Computed values

compound, symmetry, functional, σ_abs at the first F K-edge XAS peak (BSE) [Mb]
F3N, I23, the Bethe-Salpeter equation for an X-ray absorption spectrum (on r2SCAN's bands), 4.79